{"compound": "IrCu", "space_group": "R-3m", "method": "PBE", "V/N [Å3/atom]": 13.5}
{"compound": "Mg₂H₂GeO₅", "space_group": "No. 44", "method": "PBE0@PBE", "calculated minimum direct band gap [eV]": 6.535}
{"compound": "MnGeS2", "space_group": "C2/m", "system": "-1.5% biaxial strain in the (001) plane, other dimensions held", "method": "LDA (VWN)+U", "magnetic moment [μ_B/atom]": 0.00}
{"compound": "Al₄In₂N₅Sb", "space_group": "No. 156", "system": "+2% biaxial strain in the (0001) plane", "method": "rev-vdW-DF2", "DOS within ~0.4 eV of E_F [states/eV per atom]": 0.122, "ΔE vs. the undeformed cell [meV atom⁻¹]": 10.44, "⟨σ_∥⟩ (tension positive) [GPa]": 5.582}
{"compound": "ZrCu", "space_group": "No. 8", "method": "LDA", "DOS within ~0.2 eV of E_F [states/eV per atom]": 1.060}
{"compound": "fcc Cu", "method": "PBEsol", "unit cell dimension a [Å]": 3.571, "density ρ [g/cm3]": 9.267, "average distance from each atom to its closest neighbor [Å]": 2.525, "expt.": "a = 3.615 Å (ccp), density = 8.9 g/cm³ (fcc, 298 K)"}
{"compound": "Co₃CrNb₂", "space_group": "No. 194", "method": "PET-OMat-S (machine-learned potential)", "formation energy from the elements [eV atom⁻¹]": -0.15}
{"compound": "Sn₂Ag₃Ni₃", "space_group": "No. 6", "system": "+1.6% uniaxial strain along [100], other dimensions held", "method": "PBEsol", "DOS within ~0.2 eV of E_F [states/eV per atom]": 0.483, "ΔE vs. the undeformed cell [meV atom⁻¹]": 1.544, "uniaxial stress σ (positive in tension) [GPa]": 2.122}